DFT results

SnO2(100)/SrF2(110) stack by r2SCAN+rVV10 with HSE06 band edges → valence band step from SrF2 to SnO2 1.65 eV, conduction band step from SrF2 to SnO2 -4.57 eV